near-interface N_O in an a-HfO2/a-InGaZn4O7 stack, 2.9 Å into the amorphous InGaZn4O7 from interface 2, at a site bonded to 1 Ga + 3 Zn / HSE06 hybrid DFT (remark: one site in one model; shallow levels aren't counted; includes a wider rearrangement of the stack; a more oxidized form may be more stable; its depth differs with its charge) / lowest-formation-energy charge state with the Fermi level at the valence band edge of amorphous InGaZn4O7 5 e / charge state of lowest formation energy at the conduction band minimum of amorphous InGaZn4O7 -1 e